AlMg2O4 [I4/mmm] by optPBE-vdW => V/N 10 Å³/atom
GaNiW6 [Pm-3] by r2SCAN+rVV10 => V/N 15 Å³/atom
CoMo6Ta2 [C2/m] by PET-OMat-S (machine-learned potential) => V/N 16 Å³/atom
ordered GaP0.5Sb0.5 [Pmc21] by PET-MAD-S 1.6 (machine-learned potential) => V/N 24 Å³/atom
La2MgO6Si [R-3] by HSE => V/N 11 Å³/atom
Au3Cu4Rh [I4/mmm] by HISS => V/N 14 Å³/atom
GeNZr3 [Cmcm] by DFT-LDA => V/N 16 Å³/atom
MgCdRh8Zn4Sn2 [I4/mmm] by SevenNet-l3i5 (machine-learned potential) => V/N 15 Å³/atom
AlNbW6 [R-3m] by r²SCAN => V/N 16 Å³/atom
InGa3P2As2 [R3m], at 8 GPa by PET-OMAD-S (machine-learned potential) => V/N 21 Å³/atom
Pb4H8N2S2 [C2/c] by rVV10 => V/N 17 Å³/atom
Ga4Mn [Im-3m], (110)-plane biaxial strain: +2% by r²SCAN (remark: not the ground state) => V/N 18 Å³/atom